DFT results

| Compound | Space group | Theory | E_f [eV/atom] |
|---|---|---|---|
| LaTeF | No. 129 | r2SCAN+rVV10 | -3.06 |
| LuYCl6 | No. 5 | PBE | -2.32 |
| RbBe2CN3 | No. 38 | r2SCAN+rVV10 | -0.83 |
| Be3As2 | I-42d | r2SCANh | -0.19 |
| cobalt metavanadate | No. 5 | r²SCAN | -2.19 |
| PaPS | No. 139 | r²SCAN | -1.53 |
| Li4PbS3 | R-3m | r²SCAN | -1.28 |
| CsFeS2 | No. 71 | r2SCAN+rVV10 | -1.10 |